compound & symmetry & system & method & surface energy per unit area [J/m2] \\
\hline
HfTaCN & P3m1 & (11-20) surface, 4.6 Å film & DFT (PBEsol) & 3.36 \\